First-principles data

| Formula | System | Theory | Remark | Initial-state O 1s binding-energy shift (relative to its element's mean in the defect-free film) [eV] | Initial-state O 1s binding-energy shift (relative to the same atom without the defect) [eV] |
|---|---|---|---|---|---|
| amorphous InGaZnO4 of low density (5.24 g/cm³) | O atom (bonded to 2 In and 2 Zn; 3.10 Å from the defect) at an O vacancy holding one H (charge +1; as H on metal; the missing O was bonded to 1 In, 1 Ga and 1 Zn; nearest metals In at 2.1 Å, Zn at 2.4 Å, Ga at 3.3 Å, In at 3.5 Å and Zn at 3.7 Å) | r2SCAN | not checked against measurements; a learned potential made the glass; includes a lasting rearrangement of the glass; without the cell's charged background, about 0.2 eV higher per unit of positive charge; with the core hole its sign may differ | 0.16 | -0.08 |
| amorphous In-Ga-Zn oxide (In:Ga:Zn = 1:3:2) | O atom (bonded to 2 Ga and 2 Zn; 3.46 Å from the defect) at an O vacancy holding one H (charge +1; as H on metal; the missing O was bonded to 2 In and 1 Ga; nearest metals Ga at 1.8 Å, In at 2.1 Å, In at 2.2 Å, Ga at 3.1 Å and Ga at 3.2 Å) | r2SCAN | not checked against measurements; a learned potential made the glass; without the cell's charged background, about 0.2 eV higher per unit of positive charge; with the core hole its sign may differ | 0.84 | 0.15 |
| amorphous indium gallium zinc oxide with an atomic ratio of In:Ga:Zn = 2:1:1 | O atom (bonded to 2 In, 1 Ga and 1 Zn; 2.94 Å from the defect) at an O vacancy (charge 0; the missing O was bonded to 1 In, 1 Ga and 1 Zn; nearest metals Ga at 1.4 Å, In at 1.8 Å, Zn at 2.0 Å, In at 3.6 Å and In at 3.8 Å) | r2SCAN | not checked against measurements; a learned potential made the glass; with the core hole its sign may differ | 0.04 | -0.16 |